Calculated properties

[r²SCAN] U4Al7Si5 (I4/mmm, #139): formation enthalpy = -0.32 eV per atom
[r²SCAN] Rb2Pu3VO12 (P1, #1): formation enthalpy = -2.61 eV per atom